Ni solute in Ru at 700 K by DFT-r2SCAN -> intergranular segregation free energy -0.362 eV, E_seg,min -0.709 eV, lattice volume expansion per solute atom -2.390 Å^3